Calculated properties

La<sub>6</sub>InSb (P4/mmm) by r2SCAN meta-GGA → interband ε2 (3 eV) 9.9, interband ε2 (5 eV) 6.5
BaCuAs (P-6m2) by r2SCAN+rVV10 shifted to the HSE06 gap → refractive index at 589 nm (across c) 5.53, refractive index at 589 nm (along c) 4.39